Calculated properties

Within HSE06, P_{O} in InGaZnO4 (indium gallium zinc oxide) (#10) (Ga and Zn ordered in rows, charge +2, spin 1/2, on the O site with 2 Ga and 2 Zn at a mean 2.03 Å, about C1 symmetry, nucleus: Zn with 3 O at 1.83 to 1.99 Å and 1 P at 2.30 Å, 2.3 Å from the atom with the most spin) (remark: this charge is never the stable one; the isotropic part lacks core polarization) is found to have a ⁶⁷Zn isotropic hyperfine interaction A_iso of 22.8 MHz and a b(⁶⁷Zn) (hyperfine convention A∥ = a + 2b) of 12.2 MHz.

Within HSE06, Cu_{Zn} in B4 zinc monoxide (charge 0, spin 1/2, about Cs symmetry, nucleus: Zn with 4 O at 1.97 Å, 3.23 Å from the atom with the most spin) (remark: its structure isn't quite that of the measured centre; the isotropic part lacks core polarization) is found to have a ⁶⁷Zn isotropic hyperfine interaction A_iso of 0.67 MHz and a b(⁶⁷Zn) (hyperfine convention A∥ = a + 2b) of 0.29 MHz.